Computed values

| crystal | space group | theory | result |
|---|---|---|---|
| Zr3Mn3Co3SiGe2 | Imm2 | r²SCAN | mean Si–neighbor distance (8 nearest neighbors) 2.559 Å |
| Sc4Ga3Si5 | Cm, no. 8 | r²SCAN | mean Si–neighbor distance (8 nearest neighbors) 2.772 Å; mean Ga–neighbor distance (8 nearest neighbors) 2.775 Å |
| Li3Ti3Ir3SnSi2 | Imm2, no. 44 | r²SCAN | mean Si–neighbor distance (8 nearest neighbors) 2.588 Å |